Computed values

When Si/Si0.5Ge0.5 on Si0.5Ge0.5(110) is calculated with HSE06 + spin-orbit coupling, the electron barrier from the first layer into the second is 0.300 eV, the hole barrier from the first layer into the second is -0.284 eV, the computed first layer's gap is 0.975 eV and the computed second layer's gap is 0.991 eV. As measured, the interface of Si with Si0.5Ge0.5 has a conduction band offset of 185 meV, or 0.185 eV (Si0.5Ge0.5's edge is the higher, film, 298 K, strain-symmetrized superlattice, I-V transport) and a valence band offset of 240 meV (Si0.5Ge0.5's edge is the higher, film, strained, on Si0.75Ge0.25 buffer, error 60 meV, in situ x-ray photoemission).

We ran a dielectric-dependent hybrid + spin-orbit coupling on the BaZrO$_{3}$–LaY$_{0.75}$Ga$_{0.25}$O$_{3}$ heterointerface, strained to BaZrO$_{3}$ (001) (remark: this method failed a lab check: barrier for electrons) and found that its electron barrier from the first layer into the second is 1.312 eV.

We ran HSE06 + spin-orbit coupling on the Al$_{0.875}$In$_{0.125}$P–GaP heterointerface, strained to Al$_{0.9375}$Ga$_{0.0625}$P (001) and found that its electron barrier from the first layer into the second is 0.467 eV, its hole barrier from the first layer into the second is -0.454 eV, its computed first layer's gap is 2.139 eV and its computed second layer's gap is 2.152 eV.

When the Al$_{0.375}$Ga$_{0.625}$P$_{0.6875}$Sb$_{0.3125}$–Ge heterointerface, strained to Ge (110) is calculated with HSE06 + spin-orbit coupling (remark: this method failed a lab check: barrier for electrons), the electron barrier from the first layer into the second is -0.201 eV.

When the KTaO$_{3}$–CaHfO$_{3}$ heterointerface, strained to KTa$_{0.5}$Sb$_{0.5}$O$_{3}$ (001) is calculated with a dielectric-dependent hybrid + spin-orbit coupling (remark: this method failed a lab check: barrier for electrons), the electron barrier from the first layer into the second is 2.714 eV.

When the AlP0.5625As0.4375–Al0.625In0.375P heterointerface, strained to Al0.625In0.375P (001) is calculated with HSE06 + spin-orbit coupling, the electron barrier from the first layer into the second is 0.176 eV, the hole barrier from the first layer into the second is 0.062 eV, the computed first layer's gap is 1.951 eV and the computed second layer's gap is 2.189 eV.

When the Al$_{0.125}$Ga$_{0.875}$P$_{0.875}$Sb$_{0.125}$–In$_{0.375}$Al$_{0.625}$As$_{0.625}$P$_{0.375}$ heterointerface, strained to AlAs$_{0.875}$P$_{0.125}$ (001) is calculated with HSE06 + spin-orbit coupling, the electron barrier from the first layer into the second is 0.046 eV, the hole barrier from the first layer into the second is 0.260 eV, the computed first layer's gap is 1.559 eV and the computed second layer's gap is 1.865 eV.

When the Ge$_{0.21875}$Si$_{0.78125}$–Ge$_{0.75}$Si$_{0.25}$ heterointerface, strained to Si$_{0.5}$Ge$_{0.5}$ (110) is calculated with HSE06 + spin-orbit coupling, the electron barrier from the first layer into the second is 0.273 eV, the hole barrier from the first layer into the second is -0.446 eV, the computed first layer's gap is 0.988 eV and the computed second layer's gap is 0.815 eV.